Calculated properties

[HSE06] Ga₂AlTe₃ in C2/m, No. 12: calculated band gap = 1.93 eV
[r2SCAN+U] CaCo₃Si₄O₁₂ in P1, No. 1: calculated band gap = 2.92 eV
[r2SCAN+rVV10] LiTlHgS₂ in C2/m, No. 12: calculated band gap = 1.28 eV
[HSE06] CaAgP in P-62m, No. 189: calculated band gap = 0.15 eV
[HSE06] Lu₄SiSe₃ in I4/mmm, No. 139: calculated band gap = 0.00 eV
[HSE06] Ce9Ni26P12 in P-6m2: calculated band gap = 0.00 eV
[HSE06] C16H15F3N2S in P-1: calculated band gap = 4.24 eV
[r2SCAN] Ba3B2N4 in Immm: calculated band gap = 1.79 eV
[HSE06] CrHfSe₄ in P2/m, No. 10: calculated band gap = 0.00 eV
[r2SCAN+rVV10] C₉H₁₂N₆O₅ in P-1, No. 2: calculated band gap = 2.03 eV
[HSE06] LiPuF₆ in R-3, No. 148: calculated band gap = 3.75 eV
[HSE06] Rb₄OICl in Cmcm, No. 63: calculated band gap = 1.88 eV